First-principles data

When MoYO3 (Pnma) is calculated with r²SCAN+U, the fully quasiharmonic direction-averaged coefficient of linear thermal expansion at 300 K (r²SCAN+U) is 7.2 10⁻⁶/K and the fraction of the positive contribution to thermal expansion canceled by modes with negative Grüneisen parameters at 300 K (r2SCAN+U) is 0.00 %.